Calculated properties

Within r²SCAN, Co3Ti4 [R-3, No. 148] is found to have a maximum magnetic moment on an individual atom of 1.34 μB, a volume magnetization μ_0M of 0.44 T, a Fermi-level spin polarization magnitude of 44 % and an energy change from FM to the most stable non-FM ordering of 43 meV per magnetic atom. ReV3 [Fm-3m, No. 225] was studied in r²SCAN (remark: the magnetic order is undecided), where its maximum magnetic moment on an individual atom equals 0.15 μB, its volume magnetization μ_0M equals 0.04 T, its Fermi-level spin polarization magnitude equals 10 % and its energy change from FM to the most stable non-FM ordering equals 0.0 meV per magnetic atom.